{"formula": "ordered In₀.₅Ga₀.₅N (0 1 0) surface", "sg": "R-3m", "case": "film thickness 9.5 Å", "xc": "MACE-MPA-0 (machine-learned potential)", "γ_surf [J/m²]": 1.1}
{"formula": "WZrC₂ (11-20) surface", "sg": "P-6m2", "case": "film thickness 7.6 Å", "xc": "DFT (PBEsol)", "γ_surf [J/m²]": 2.7}
{"formula": "AlIn₂NAs₂ (1 0 0) surface", "sg": "Imm2", "case": "film thickness 7.7 Å", "xc": "DFT (PBEsol)", "remark": "doubtful: it includes the strain energy of another functional's geometry", "γ_surf [J/m²]": 0.5}
{"formula": "TiNiSi2", "sg": "Pmn21", "case": "(100) surface, 7.6 Å film", "xc": "PET-MAD-S 1.6 (machine-learned potential)", "γ_surf [J/m²]": 1.6}
{"formula": "baddeleyite-type titania (0 0 1) surface", "case": "film thickness 4.9 Å", "experiment": "TiO2 (rutile, P42/mnm): mean surface energy = 2.2 J/m² (calorimetry)", "xc": "SevenNet-0 (machine-learned potential)", "remark": "doubtful: the cells may differ in a second way, such as a distortion that only some of them made, so their differences needn't come from the stated change", "γ_surf [J/m²]": 0.5}
{"formula": "Ga₂InP₃ (11-20) surface", "sg": "P3m1", "case": "film thickness 3.9 Å", "xc": "PBE+D3(BJ)", "remark": "doubtful: it includes the strain energy of another functional's geometry", "γ_surf [J/m²]": 0.8}
{"formula": "ordered Hf₀.₅Ti₀.₅GeSi (1 1 0) surface", "sg": "F222", "case": "film thickness 8.7 Å", "xc": "AM05", "remark": "doubtful: it includes the strain energy of another functional's geometry", "γ_surf [J/m²]": 2.1}
{"formula": "ordered Sc₀.₅In₀.₅N (1 1 0) surface", "sg": "P4/mmm", "case": "film thickness 11.5 Å", "xc": "DFT (PBEsol)", "remark": "doubtful: it includes the strain energy of another functional's geometry", "γ_surf [J/m²]": 1.1}
{"formula": "ordered Mg₀.₅Zn₀.₅O (10-10) surface", "sg": "R-3m", "case": "film thickness 5.2 Å", "xc": "DFT (PBEsol)", "γ_surf [J/m²]": 1.8}
{"formula": "orthorhombic copper germanium selenide (0 1 0) surface", "sg": "Imm2", "case": "film thickness 5.9 Å", "xc": "PET-MAD-S 1.6 (machine-learned potential)", "γ_surf [J/m²]": 0.3}
{"formula": "CaCl₂ (calcium chloride)", "sg": "Fm-3m", "case": "(3 1 1) surface plane, film thickness 10.0 Å", "xc": "PET-MAD-S 1.6+D3(BJ) (machine-learned potential)", "γ_surf [J/m²]": 0.4}
{"formula": "ordered Ba₀.₅Ca₀.₅Ga₂P₂ (11-20) surface", "sg": "P-3m1", "case": "film thickness 7.9 Å", "xc": "MACE-MPA-0 (machine-learned potential)", "γ_surf [J/m²]": 0.6}
{"formula": "ordered In₀.₅Al₀.₅Sb (11-20) surface", "sg": "P3m1", "case": "film thickness 6.7 Å", "xc": "rSCAN", "remark": "doubtful: it includes the strain energy of another functional's geometry", "γ_surf [J/m²]": 0.5}
{"formula": "L10 InMg (1 1 0) surface", "case": "film thickness 4.6 Å", "xc": "PET-MAD-S 1.6 (machine-learned potential)", "γ_surf [J/m²]": 0.6}
{"formula": "ordered In₀.₅Ga₀.₅P (11-20) surface", "sg": "R-3m", "case": "film thickness 3.7 Å", "xc": "DFT-LDA", "remark": "doubtful: it includes the strain energy of another functional's geometry", "γ_surf [J/m²]": 0.7}
{"formula": "GaAl2N3", "sg": "P3m1", "case": "(11-20) surface, 7.8 Å film", "xc": "DFT (PBEsol)", "γ_surf [J/m²]": 2.3}
{"formula": "ZrTiSi4", "sg": "F222", "case": "(110) surface, 4.3 Å film", "xc": "DFT (PBEsol)", "γ_surf [J/m²]": 2.0}
{"formula": "Hf₃Ge₂ (1 0 0) surface", "sg": "P4/mbm", "case": "film thickness 7.1 Å", "xc": "rev-vdW-DF2", "remark": "doubtful: it includes the strain energy of another functional's geometry", "γ_surf [J/m²]": 2.4}
{"formula": "Nb₂Zr (0 1 0) surface", "sg": "Fmmm", "case": "film thickness 9.9 Å", "xc": "PET-OMAD-S (machine-learned potential)", "γ_surf [J/m²]": 1.7}
{"formula": "monoclinic GaInO₃ (0 0 1) surface", "sg": "C2/m", "case": "film thickness 17.9 Å", "xc": "DFT (PBE)", "γ_surf [J/m²]": 1.3}
{"formula": "rock-salt zirconium mononitride (0 0 1) surface", "sg": "Fm-3m", "case": "film thickness 9.1 Å", "xc": "DFT-LDA", "remark": "doubtful: it includes the strain energy of another functional's geometry", "γ_surf [J/m²]": 1.9}
{"formula": "FeB-type HfSi", "sg": "Pnma", "case": "(100) surface, 17.1 Å film", "xc": "DFT (PBEsol)", "γ_surf [J/m²]": 2.7}
{"formula": "Zn₃CdMg₂O₆ (10-10) surface", "sg": "P31m", "case": "film thickness 5.0 Å", "xc": "DFT (PBEsol)", "γ_surf [J/m²]": 1.2}
{"formula": "VW2Si6", "sg": "Immm", "case": "(010) surface, 7.8 Å film", "xc": "r2SCAN meta-GGA", "remark": "doubtful: it includes the strain energy of another functional's geometry", "γ_surf [J/m²]": 2.5}
{"formula": "K2TlIn", "sg": "F-43m", "case": "(110) surface, 8.7 Å film", "xc": "CHGNet 0.3.0 (machine-learned potential)", "γ_surf [J/m²]": 0.1}
{"formula": "zinc-blende GaP", "sg": "F-43m", "case": "(110) surface, 5.8 Å film", "experiment": "surface energy = 1.9 J/m² (zinc-blende, (110) face)", "xc": "DFT (PBE)", "remark": "doubtful: it includes the strain energy of another functional's geometry", "γ_surf [J/m²]": 0.8}
{"formula": "Li3LaCSe", "sg": "P3m1", "case": "(11-20) surface, 6.1 Å film", "xc": "AM05", "remark": "doubtful: it includes the strain energy of another functional's geometry", "γ_surf [J/m²]": 0.8}
{"formula": "HfSiTe₄ (1 1 0) surface", "sg": "Cmc2₁", "case": "film thickness 11.4 Å", "xc": "DFT (PBE)", "γ_surf [J/m²]": 0.5}
{"formula": "BaSr4", "sg": "R-3m", "case": "(10-11) surface, 10.9 Å film", "xc": "PET-MAD-S 1.6 (machine-learned potential)", "γ_surf [J/m²]": 0.4}
{"formula": "Al₅Ni (1 0 0) surface", "sg": "Cmmm", "case": "film thickness 3.9 Å", "xc": "revPBE", "remark": "doubtful: it includes the strain energy of another functional's geometry", "γ_surf [J/m²]": 1.1}
{"formula": "NbVO₄ (1 0 0) surface", "sg": "I-4m2", "case": "film thickness 3.9 Å", "xc": "DFT (PBE)", "remark": "doubtful: it includes the strain energy of another functional's geometry", "γ_surf [J/m²]": 0.6}
{"formula": "Cu₂SrGe₂ (1 0 0) surface", "sg": "I4/mmm", "case": "film thickness 4.2 Å", "xc": "optB88-vdW", "remark": "doubtful: it includes the strain energy of another functional's geometry", "γ_surf [J/m²]": 1.0}